compound  space group  method  result  measured
C12H16Cl3Cu3N4  P-1, no. 2  r2SCAN+rVV10 shifted to the HSE06 gap  refractive index at 589 nm (at 42° from a) 1.84; refractive index at 589 nm (at 24° from b) 1.86; refractive index at 589 nm (at 36° from c) 2.36  -
Rb3Nb(O2)4  I-42m, no. 121  r2SCAN shifted to the HSE06 gap  refractive index at 589 nm (across c) 1.69; refractive index at 589 nm (along c) 1.77  -
Tl3Ba2US6  C2/m, no. 12  r2SCAN+rVV10 shifted to the HSE06 gap  refractive index at 589 nm (at 7° from a) 2.59; refractive index at 589 nm (along b) 2.60; refractive index at 589 nm (nearly perpendicular to the ab plane) 2.69  -
C8H8FNO  Cc, no. 9  r2SCAN+rVV10 shifted to the HSE06 gap  refractive index at 589 nm (at 15° from a) 1.69; refractive index at 589 nm (along b) 1.78; refractive index at 589 nm (at 11° from c) 1.82  -
HoCrO4  I41/a  r2SCAN+U shifted to the HSE06 gap  refractive index at 589 nm (across c) 2.37; refractive index at 589 nm (along c) 2.24  -
Ba2PaAs3  C2/m  r2SCAN+rVV10 shifted to the HSE06 gap  refractive index at 589 nm (perpendicular to the bc plane) 3.12; refractive index at 589 nm (along b) 3.26; refractive index at 589 nm (along c) 3.05  -
beta-MoSi2  P6222  r2SCAN shifted to the HSE06 gap  refractive index at 589 nm (across c) 6.54; refractive index at 589 nm (along c) 5.39  MoSi2 (C11b, I4/mmm): refractive index 4.734 (single crystal, at 590.4 nm, in the basal plane, ellipsometry), refractive index 5.212 (single crystal, at 1239.8 nm, along c, ellipsometry)
PbSbS2Cl  P21/m, no. 11  r2SCAN+rVV10 shifted to the HSE06 gap  refractive index at 589 nm (nearly perpendicular to the bc plane) 2.69; refractive index at 589 nm (at 4° from c) 3.15; refractive index at 589 nm (along b) 4.72  -